Computed values

compound	theory	remark	result
amorphous As30Ge12S32Te26	r²SCAN+rVV10	a learned potential made the glass	mean Born charge of As 1.08 e; mean Born charge of Ge 2.65 e; mean Born charge of S -1.64 e; mean Born charge of Te -0.46 e
hafnium magnesium aluminum oxynitride glass (Mg/(Hf+Mg+Al) = 0.26, Al/(Hf+Mg+Al) = 0.24, N/(N+O) = 0.5)	r²SCAN+rVV10	a learned potential made the glass	mean Born charge of Al 2.76 e; mean Born charge of Hf 4.54 e; mean Born charge of Mg 2.13 e; mean Born charge of N -2.95 e; mean Born charge of O -2.43 e
amorphous Zr67Ti25Ta8 oxide	r²SCAN+rVV10	a learned potential made the glass	mean Born charge of O -2.60 e; mean Born charge of Ta 6.05 e; mean Born charge of Ti 5.03 e; mean Born charge of Zr 5.33 e
Te0.77Sb0.12In0.11 glass	r²SCAN+rVV10	a learned potential made the glass	mean Born charge of In 3.22 e; mean Born charge of Sb 3.57 e; mean Born charge of Te -1.01 e
amorphous Hf61Si39 oxide	r²SCAN+rVV10	a learned potential made the glass	mean Born charge of Hf 4.77 e; mean Born charge of O -2.15 e; mean Born charge of Si 3.57 e
Hf0.38La0.33Si0.29O1.84 glass	r²SCAN+rVV10	a learned potential made the glass	mean Born charge of Hf 4.70 e; mean Born charge of La 4.14 e; mean Born charge of O -2.23 e; mean Born charge of Si 3.29 e
B0.54Si0.46O1.73 glass	r²SCAN+rVV10	a learned potential made the glass	mean Born charge of B 2.19 e; mean Born charge of O -1.54 e; mean Born charge of Si 3.23 e
amorphous Ge21As18Te47Se14	r²SCAN+rVV10	a learned potential made the glass	mean Born charge of As 0.75 e; mean Born charge of Ge 2.21 e; mean Born charge of Se -1.75 e; mean Born charge of Te -0.75 e
amorphous Si81Ca19 oxynitride with 38% N	r²SCAN+rVV10	a learned potential made the glass; the cells have voids	mean Born charge of Ca 2.41 e; mean Born charge of N -2.17 e; mean Born charge of O -1.85 e; mean Born charge of Si 3.14 e
Ti0.54Bi0.46O1.77 glass	r²SCAN+rVV10	a learned potential made the glass	mean Born charge of Bi 4.41 e; mean Born charge of O -2.71 e; mean Born charge of Ti 5.09 e
Se0.57S0.3Ge0.13 glass	r²SCAN+rVV10	a learned potential made the glass	mean Born charge of Ge 2.42 e; mean Born charge of S -0.68 e; mean Born charge of Se -0.19 e
Sn0.56In0.39Si0.05O1.81 glass	r²SCAN+rVV10	a learned potential made the glass	mean Born charge of In 3.36 e; mean Born charge of O -2.08 e; mean Born charge of Si 3.37 e; mean Born charge of Sn 4.06 e
Hf0.72Si0.28O2 glass	r²SCAN+rVV10	a learned potential made the glass	mean Born charge of Hf 4.84 e; mean Born charge of O -2.24 e; mean Born charge of Si 3.56 e
Al0.75Zr0.2Ti0.05O1.63 glass	r²SCAN+rVV10	a learned potential made the glass	mean Born charge of Al 2.88 e; mean Born charge of O -2.04 e; mean Born charge of Ti 4.16 e; mean Born charge of Zr 4.69 e
Sn0.57In0.2Si0.14Zn0.09O1.81 glass	r²SCAN+rVV10	a learned potential made the glass	mean Born charge of In 3.35 e; mean Born charge of O -2.00 e; mean Born charge of Si 3.32 e; mean Born charge of Sn 4.01 e; mean Born charge of Zn 2.22 e
In0.58Ge0.23Mg0.19O1.52 glass	r²SCAN+rVV10	a learned potential made the glass	mean Born charge of Ge 3.41 e; mean Born charge of In 3.22 e; mean Born charge of Mg 2.11 e; mean Born charge of O -2.01 e